## CdC₇H₂O₆·3H₂O in P1
r2SCAN shifted to the HSE06 gap results
refractive index at long wavelengths: 1.71
electronic permittivity: 2.92
refractive index at 589 nm: 1.75
birefringence at long wavelengths: 0.401
birefringence at 589 nm: 0.450
Abbe number: 25

## Ti₂FeCoPt₂Al₂ in P4̄m2
DFT (r2SCAN) results
electrons per atom (filled shells, Pt 5d): 8.9
band centre from the Fermi level (filled shells, Pt 5d): -4.82 eV
electrons per atom (filled shells, Al 3p): 2.6
band centre from the Fermi level (filled shells, Al 3p): -3.95 eV

## Nb₄AlSb₂ in I4/mcm
DFT (r2SCAN) results
states at Fermi level with spin-orbit coupling: 0.30 per eV per atom

## WFe2Ni2 in C2/m
DFT (r2SCAN) results
states at Fermi level with spin-orbit coupling: 0.56 per eV per atom
cohesive energy with spin-orbit coupling: 5.10 eV/atom

## Au3AsS3 in R3c
DFT (r2SCAN) results
hole mass (in the ab plane): 1.4 m_e
hole mass (along c): 1.4 m_e

## FrCoCl₃ in P6₃/mmc
r2SCAN+U+rVV10 results
net moment: 0.00 μB per atom

## Ce₅NiPb₃ in P6₃/mcm
DFT (r2SCAN) results
volume: 30.4 Å³ per atom

## Gd2Ir3Al9 in Cmcm
DFT (r2SCAN) results
elastic constant (C44): 95.7 GPa
elastic constant (C55): 95.3 GPa
elastic constant (C66): 82.9 GPa

## Ag₂ScTi₂S₆ in P3̄1m
DFT (r2SCAN) results
mean Bader basin volume (Ag): 18.2 Å³
mean Bader basin volume (Sc): 9.8 Å³
mean Bader basin volume (Ti): 9.2 Å³
mean Bader basin volume (S): 24.8 Å³

## LuBr₂Cl in C2/m
r2SCAN+rVV10 shifted to the HSE06 gap results
refractive index at long wavelengths: 1.84
electronic permittivity: 3.38
refractive index at 589 nm: 1.88
birefringence at long wavelengths: 0.048
birefringence at 589 nm: 0.054
Abbe number: 33

## MgNbGa₂ in P4/mmm
DFT (r2SCAN) results
volume: 16.4 Å³ per atom

## SrMnPdGe₂ in I4̄m2
DFT (r2SCAN) results
elastic constant (C11): 138 GPa
elastic constant (C12): 36.2 GPa
elastic constant (C13): 55.6 GPa
elastic constant (C33): 134 GPa
elastic constant (C44): 55.6 GPa
elastic constant (C66): 37.6 GPa

## Mg₂Pd₆Te in P6̄2m
DFT (r2SCAN) results
resistivity times mean free path along worst axis: 23.7 ×10⁻¹⁶ Ω m²

## Ag₂MnF₈ in P3̄m1
r2SCAN+U shifted to the HSE06 gap results
calculated onset above band gap: 0.04 eV
onset of direct absorption at 10 per μm: 2.54 eV
direct absorption at 589 nm: 0.00 per μm
efficiency of an ideal solar cell 0.5 μm thick by direct absorption: 12.8 %

## K₂ZnPd₂O₆ in C2/m
DFT (r2SCAN) results
r2SCAN gap without the coupling: 1.76 eV

## Ca₂Pd₄GaSi₃ in P4̄m2
DFT (r2SCAN) results
absorption of a small sphere in water (400 to 700 nm): 36 μm²/μm³
absorption of a small sphere in water (700 to 1350 nm): 4.5 μm²/μm³